Calculated properties

europium dihydride in Pnma, no. 62 by DFT (r2SCAN) -> density 6.38 g/cm³, energy above competing phases -42 meV/atom, cohesive energy 2.97 eV/atom
rhombohedral La2NiMnO6 in R-3 by DFT (r2SCAN) -> density 7.01 g/cm³, energy above competing phases -45 meV/atom, cohesive energy 6.12 eV/atom
RbNa2Bi in Fm-3m, no. 225 by r2SCAN+rVV10 -> density 4.50 g/cm³, energy above competing phases -5 meV/atom, cohesive energy 1.92 eV/atom